First-principles data

With r²SCAN+rVV10, we obtain for Bi_Cu in CuSe2O5 [P-1, no. 2] (1 in 4) (remark: doubtful: the moment doesn't fit the electron count, so bands are partly filled on this k-mesh) a calculated max. energy gap near E_F of 1.058 eV and a calculated HOMO-LUMO gap of 0.000 eV.
With PBEsol+D3(BJ), we obtain for alpha-BeCl2 [Ibam] a calculated max. energy gap near E_F of 6.292 eV and a calculated HOMO-LUMO gap of 6.292 eV.